DFT results

Al(CH₃CH(CH₂)CH₃)(Me-amd)* → Al(CH₃CH(CH₂)CH₃)* + Me-amd* on the Al/Rh-terminated RhAl(110) surface, Me-amd: N,N'-dimethylacetamidinate by optB88-vdW//rev-vdW-DF2 (remark: this method puts whole depositions too far uphill) => reaction energy E_rxn, non-interacting separate adsorbates 0.37 eV
substitutional N at the Ta site 4.0 Å below the Al-terminated Al₃Ta(110) surface, relaxed N position: off-site by RPBE on rescaled rev-vdW-DF2 geometries (remark: the same calculation in rev-vdW-DF2 missed its lab check on pure metals) => formation energy of substitutional N at the Ta site relative to NH₃(g) − 3/2 H₂(g) and Ta(s) 2.49 eV
polar orthorhombic ZrO₂ (space group 29) with cation-site Tm at 12.5% and compensating O vacancies on 3.12% of the O sublattice, stress-free, one Zr₂₈Tm₄O₆₂ SQS, monodomain, 1 = long axis, 3 = polarization direction with fluorite as the nonpolar reference by r2SCAN+rVV10 (remark: functionals disagree widely) => e33 (clamped-ion) 0.51 C/m2, internal-strain contribution to the piezoelectric constant e33 -1.00 C/m2
Si(110), with one H on each top Si atom, reaction Si-H* + SiHCl3 → Si-SiCl3* + H2, 1.25 nm² cell, gas at 10 Pa by transition-state theory on r2SCAN+rVV10 (remark: this method missed its lab check on sticking probabilities; with estimated vibrations) => log10 of the pre-exponential factor for the reaction from the adsorbed state in s⁻¹ at 250 °C 11.9, log10 of the rate constant from the adsorbed state in s⁻¹ at 250 °C -12.2
zincblende GaAs, migration of the sodium interstitial, path: the lowest for long-range travel, charge +1 by DFT (PBEsol) (remark: the same calculation in r2SCAN missed its lab check) => pressure derivative of the migration barrier, dE_m/dP 5.2 Å³, rate of change of the diffusion barrier with equibiaxial tensile strain in the (001) plane -25 meV/%, min. dE_m/dε over orientations (uniaxial stress ∥ [110], tensile ε > 0) -39 meV/%, max. dE_m/dε over orientations (uniaxial stress ∥ [110], tensile ε > 0) 15 meV/%
Pca2_1 HfO₂ (101) slab in vacuum (8 cation layers), polar axis: c, adsorbed NH₃: 1 per face, cell area: 36 Å² by LDA on r2SCAN+rVV10 geometries (remark: not checked against measurements; includes the effect of the field from its faces' net charge; it may have no barrier to the lower form; only metastable) => surface excess energy per unit area relative to the parent crystal and gaseous NH₃ at 0 K, averaged over both sides 1.328 J/m2, energy measured from the monoclinic (P21/c) bulk and a reservoir of free NH₃ at 0 K 425.6 meV per cation, total-energy change on adsorption per NH₃ added to the pristine slab (negative if stabilizing) -1.995 eV
amorphous InGaZnO4 of low density (5.53 g/cm³), O atom (bonded to 2 Ga and 1 Zn; 3.08 Å from the defect) at an O vacancy holding two H (charge 0; as two H on metals; the missing O was bonded to 1 In, 1 Ga and 1 Zn; nearest metals Zn at 2.6 Å, In at 2.6 Å, Ga at 2.7 Å, Zn at 2.9 Å and Zn at 3.2 Å) by r2SCAN meta-GGA (remark: not checked against measurements; a learned potential made the glass; with the core hole its sign may differ) => O 1s binding energy shift in the initial-state approximation, relative to the O mean in the pristine film -0.18 eV, initial-state O 1s core-level binding energy shift relative to the same atom in the defect-free structure -0.40 eV
B_Co defect 0.2 Å beneath the Al/Co-terminated (110) surface of CoAl by rev-vdW-DF2 (remark: this method missed its lab check on pure metals; reference state: run without spin, though it may be magnetic) => ΔE_seg (this site minus the equivalent site at 4.1 Å depth) -1.39 eV
gas-phase dissociation RhCp(CO)(py)⁻ → Rh(CO)(py) + Cp⁻, py: pyridine by ωB97M-V//ωB97X-D3(BJ) (remark: not checked against measurements) => fragmentation energy at 0 K 1.58 eV
amorphous In-Ga oxide (In:Ga = 1:5), Ga atom (neighbours O at 1.85, 1.88 and 1.90 Å; nearest metal Ga at 3.18 Å; 2.13 Å from the defect) with the most spin in its sphere at interstitial H (charge 0; as a hydroxyl; nearest metals Ga at 2.1 Å, Ga at 2.4 Å, In at 2.7 Å, Ga at 2.7 Å and Ga at 3.3 Å) by r2SCAN meta-GGA (remark: not checked against measurements; a learned potential made the glass; this method's Ga and In couplings were 30 to 70% too small in two measured radicals; the isotropic part lacks core polarization; this form is never the stable one in HSE06) => ⁶⁹Ga isotropic HFC constant 2869 MHz, ⁶⁹Ga principal hyperfine coupling (smallest in magnitude) 2790 MHz, principal ⁶⁹Ga hyperfine coupling constant of intermediate magnitude 2792 MHz, ⁶⁹Ga hyperfine tensor eigenvalue of greatest magnitude 3025 MHz
CH adlayer on Si-terminated TaSi₂(101̄2), 1.53 nm² surface supercell by rev-vdW-DF2 (remark: not checked against measurements) => average formation energy per adsorbate at a coverage of 0.7 nm⁻², relative to gas-phase CH₄ and H₂ 0.72 eV, average formation energy per adsorbate at a coverage of 2.0 nm⁻², relative to gas-phase CH₄ and H₂ 0.72 eV, average formation energy per adsorbate at a coverage of 3.9 nm⁻², relative to gas-phase CH₄ and H₂ 0.85 eV, average formation energy per adsorbate at a coverage of 5.9 nm⁻², relative to gas-phase CH₄ and H₂ 0.99 eV
4H-SiC, nitrogen-for-carbon substitution neighboring the hydrogen interstitial (N_C–Hᵢ), 4H polytype, charge 0, on the C site with 4 Si at 1.89 Å, atom: C with 4 Si at 1.89 to 1.90 Å, 3.1 Å from the defect by PBEsol ΔSCF on r2SCAN geometries (remark: such values missed their lab check) => carbon 1s core-electron binding energy minus its value at the same site in the defect-free lattice 0.16 eV, C 1s core-level binding energy shift relative to the average over C sites in the perfect crystal 0.14 eV